Calculated properties

Crystal, Symmetry, Case, Method, Remark, Result
SiClI2* → SiI2* + Cl* on the Si-terminated CoSi2(111) surface, -, -, harmonic transition-state theory on r2SCAN+rVV10//rev-vdW-DF2, the same calculation in rev-vdW-DF2 missed its lab check on barriers, "log10(kf/s⁻¹) at 200 °C 9.7; log10(kf/s⁻¹) at 300 °C 10.3; log10(kf/s⁻¹) at 400 °C 10.6; log10 of the reverse rate coefficient in s⁻¹ per surface site at 300 °C, for unit coverages of the reacting species 8.6"
IrAl intermetallic, Pm-3m, "Al interstitial, Al-Ir dumbbell on the Ir site, approximately along ⟨110⟩", PBEsol + dilute-defect thermodynamics with r2SCAN vibrations, not checked against measurements; pairs of vacancies form at almost no cost in this crystal, "log10 ceq (per lattice site) at 400 °C, stoichiometric composition -58.8; log10 of the equilibrium defect site fraction (per lattice site) at 400 °C, 0.2 at.% Al excess -58.1; log10 of the equilibrium defect site fraction (per lattice site) at 400 °C, 0.2 at.% Ir excess -59.5"
homogeneous gas-phase silylation step Nb(CH3)3Cl2 + SiH4 → Nb(SiH3)(CH3)3Cl + HCl, -, -, ωB97M-V//ωB97X-D3(BJ), not checked against measurements, activation enthalpy at 298 K relative to the separated reactants on the singlet surface 168.7 kJ mol⁻¹
Cu, Fm-3m, "Zn_Cu-C_i pair, periodic simulation cell of 108 sites", PBEsol on rescaled r2SCAN geometries, not checked against measurements, binding energy of the lowest-energy configuration found (positive = attractive) 0.009 eV
interstitial O2 in an amorphous In–Ga–Zn oxide with atomic ratio In:Ga:Zn = 1:1:4, -, "site: beside a void, species at charge 0: triplet O2, metal bonds: Zn at 2.44 Å for one O, none for the other O", r2SCAN meta-GGA, "a learned potential made the glass; not checked against measurements, and a related check on crystals missed; one site in one model", effective correlation energy U_eff 0.64 eV
electron-induced heterolytic cleavage GaHBr2 → GaHBr⁺ + Br⁻ in the gas phase, -, -, ωB97M-V//ωB97X-D3(BJ), not checked against measurements, reaction threshold energy from thermochemistry at 0 K 7.78 eV
amorphous In-Ga-Zn oxide (In:Ga:Zn = 4:2:3), -, "In atom (bonded to 5 O; 3.51 Å from the defect) at an O vacancy holding one H (charge +1; as H on metal; the missing O was bonded to 2 In and 1 Zn; nearest metals In at 2.0 Å, Zn at 2.1 Å, In at 2.1 Å, Ga at 3.5 Å and In at 3.5 Å)", r2SCAN meta-GGA, "not checked against measurements; a learned potential made the glass; without the cell's charged background, about 0.2 eV higher per unit of positive charge; with the core hole its sign may differ", initial-state In 1s core-level shift (CLS) from the mean In binding energy in the defect-free film 0.69 eV; initial-state indium 1s core-electron binding energy minus that of the same atom without the defect 0.13 eV
"Ru adatom (single) on Ru(0001), top layer Ru_3Mg in composition", -, -, RPBE, the same calculation in r2SCAN+rVV10 missed its lab check on metal adatoms; the added element's arrangement is assumed, adsorption energy relative to the free atom (negative = bound) -5.330 eV
"fluorinated bixbyite In2O3(111), with 3.4 F per nm²", -, "ligand transfer F* + SiCl2(CH3)2 → Cl* + SiFCl(CH3)2, which hands Cl to a top In atom (originally bonded to 3 O and 3 F), 1.78 nm² cell", RPBE//r2SCAN+rVV10, r2SCAN+rVV10 missed its lab check on barriers, "barrier height measured from the adsorbed state 1.32 eV; relative energy of the transition state, with the separated reactants as zero 1.69 eV; Ea,rev (from the adsorbed products) 2.00 eV; overall activation energy with desorption included, taken as the largest climb from any state to a later one 1.69 eV"
CuAl2 intermetallic, I4/mcm, "freestanding [001]-oriented nanowire, 0.48 nm in diameter,, longitudinal transport at 300 K, one 6-atom Al4Cu2 unit per period", PBEsol on rescaled r2SCAN geometries, not checked against measurements, ballistic electrical conductance for a chemical potential shift of -0.2 eV 3.01 G₀; ballistic electrical conductance for a chemical potential shift of -0.1 eV 2.27 G₀; ballistic electrical conductance for a chemical potential shift of +0.1 eV 2.70 G₀; ballistic electrical conductance for a chemical potential shift of +0.2 eV 4.47 G₀
an O vacancy near the interface of Hf0.5Zr0.5O2/SiO2 on Si(001), -, "0.4 Å into the amorphous SiO2 from interface 3, the second interface of SiO2 with Hf0.5Zr0.5O2, at a site bonded to 1 Hf + 1 Si + 1 Zr", HSE06 hybrid DFT, one site in one model; a metastable level; not converged with the cell's size; this method missed its lab check; includes rebonding, "ε_vert(+2→+1) − EV(Si) 1.84 eV; structural relaxation energy after vertical charging, q = +2 to q = +1 0.97 eV; mass-weighted atomic displacement on charge capture or emission, ΔQ (+2/+1) 7.4 amu^½ Å"
Al(C2H5)3 on Al/Ni-terminated NiAl(110) in the presence of preadsorbed C2H5 (5.3 × 10¹⁴ cm⁻²), -, cell cross-section 0.94 nm^2, optB88-vdW//rev-vdW-DF2, "a rough estimate, and no saddle", "energy barrier for the molecule to penetrate the adlayer, relative to the gas phase 0.95 eV"
"InAs:O (F-43m, N_O = 5.6×10²⁰ cm⁻³, 3.12% of As sites)", -, "charge-neutral periodic doping, cell fixed to the undoped r2SCAN+rVV10 lattice, dopant site symmetry -43m", r2SCAN meta-GGA, not checked against measurements, mean O nearest-neighbour bond length 2.317 Å; off-centre displacement of oxygen 0.00 Å; average bond length of the replaced host atom before doping 2.634 Å
cubic diamond (C), -, "substitutional Cu atom, defect charge +1, total spin 1, approximate point group C3v", PBEsol on HSE06 geometries, -, total spin population on the C atoms 1.59 electrons; total spin population on the Cu atoms 0.41 electrons
gaseous HfOF2, -, name: difluorooxohafnium, ωB97M-V without VV10//ωB97X-D3(BJ), not checked against measurements, "α_iso (static, electronic) 5.36 Å³"
N_O defect in a-In-Ga-Zn-O with a cation ratio of In:Ga:Zn = 2:1:2, -, "original O coordination: 1 Ga at 1.94 Å, 2 Zn at 1.98 and 1.99 Å, 1 In at 2.22 Å, electron chemical potential at the CBM, referred to half a molecule each of N2 and O2", HSE06 (relaxed in HSE06), "a learned potential made the glass; not checked against measurements, and a related check on crystals missed; one site in one model", formation energy of the defect in the -1 charge state 3.98 eV
clean (111) surface of iridium, -, "C atom (bonded to H and 2 C, and to Ir of the surface; one of 5 alike) of intact adsorbed aniline, adsorbate coverage of 0.98 per nm²", r2SCAN on r2SCAN+rVV10 geometries, -, "Bader charge on C in the ground state -0.12 e; C Bader charge (core-hole state, incl. hole charge) -1.16 e; increase in the adsorbate's Bader electron population with the core hole (an overestimate of the charge transfer) 0.87; initial-state ΔBE(C 1s) range across like atoms (max − min) 0.35 eV"
α-GaN, -, "N antisite on the Ga site, +3 charge state, S = 1/2, symmetry close to Cs", DD-PBE0 on HSE06 geometries, -, total spin population on the Ga atoms -0.01 electrons; total spin population on the N atoms 1.00 electrons
bare TiN(100), -, "bis(ethylcyclopentadienyl)ruthenium adsorbed on a full inhibitor layer of butanethiol (bound by BuSH → C4H9S* + ½ H2; 5.6 per nm²), less one molecule per cell,, 1.78 nm² cell", rev-vdW-DF2//r2SCAN+rVV10, not checked against measurements; the reference layer relaxed to a lower form, "energy of molecular adsorption, with negative values meaning bound -0.56 eV"
Co, P6_3/mmc, "(0001) cleavage with Ni replacing Co atoms at the fracture plane, nickel sheet concentration 4.78/nm², equivalent to 1 in every 4 primitive planar cells, neutral supercell, split at an interlayer distance of 1.98 Å and then relaxed, Ni on the exposed face", DFT (PBEsol), -, work function φ (of the face with Ni) 5.10 eV
a free-standing (111) film of 2 cation layers cut from cubic P-43m ZrO2, -, bare, one-shot HSE06 on r2SCAN+rVV10 orbitals and geometries, "not checked against measurements; the film left that phase as it relaxed, and what it became depends on the search", slab energy in excess of the bulk crystal divided by the total area of both surfaces 1.039 J/m²; energy with respect to the bulk monoclinic (P21/c) phase 857.7 meV per cation
the reaction CHCHNH* → CHCHN* + H* on Si-terminated NiSi2(111), -, -, harmonic transition-state theory on optB88-vdW//rev-vdW-DF2, the same calculation in rev-vdW-DF2 missed its lab check on barriers, "log10(kf/s⁻¹) at 200 °C 1.4; log10(kf/s⁻¹) at 300 °C 3.4; log10(kf/s⁻¹) at 400 °C 4.8; log10 of the reverse rate coefficient in s⁻¹ per surface site at 300 °C, for unit coverages of the reacting species 7.4"
monoclinic HfO2, -, "C incorporated on the O sublattice, charge +1, spin 1/2, on the O site with 3 Hf at a mean 2.08 Å, about C1 symmetry, nucleus: Hf with 7 O at 2.05 to 2.24 Å, 3.03 Å from the atom with the most spin", DD-PBE0 on HSE06 geometries, the isotropic part lacks core polarization, ¹⁷⁷Hf Fermi contact hyperfine interaction 8.66 MHz; ¹⁷⁷Hf anisotropic hyperfine parameter b (A∥ = a + 2b) 0.92 MHz
interstitial H2O (molecular or as 2 OH) in amorphous InGaZnO4 quenched at 270 K/ps, -, "mean over sites beside voids, Fermi level at the conduction band minimum, against water vapour", HSE06 (relaxed in HSE06), "a learned potential made the glass; not checked against measurements, and a related check on crystals missed; without dispersion", "formation energy (charge 0, as two hydroxyls) -1.33 eV; formation energy (charge 0, as a whole molecule) -0.64 eV"